Calculated properties

- ordered ZnSe0.25S0.75 (P-43m, cubic): DFT-LDA V/N 19.4 Å³ per atom
- SnCSi4 (P2/c, monoclinic): PET-OMat-S (machine-learned potential) V/N 18.2 Å³ per atom
- VCr5Si2 (P-4m2, tetragonal): GGA-PBEsol V/N 11.3 Å³ per atom
- ordered Mg0.5Zn0.5O (P3m1, trigonal): rigid-ion Morse (force field) V/N 11.8 Å³ per atom
- ordered Al0.25Ga0.75As (P-4m2, tetragonal): PET-MAD-S 1.6 (machine-learned potential) V/N 22.9 Å³ per atom
- ordered Sn0.5Ge0.5O2 (I4_1md, tetragonal): DFT-LDA V/N 10.4 Å³ per atom
- Si3CGe2 (P3m1): GGA-PBE V/N 18.0 Å³ per atom
- hexagonal Na3Bi (P6_3/mmc, hexagonal): PET-OMAD-S (machine-learned potential) V/N 30.6 Å³ per atom
- BeZn2S2Se (P3m1, trigonal): GGA-PBEsol V/N 18.6 Å³ per atom
- SnMoS4 (P2_1/m, monoclinic): PBE+D3(BJ) V/N 19.9 Å³ per atom
- SrAgSF (P4/nmm, tetragonal): GGA-PBEsol V/N 18.2 Å³ per atom
- NbW2Mo3 (C2/m, monoclinic): MACE-MPA-0 (machine-learned potential) V/N 16.2 Å³ per atom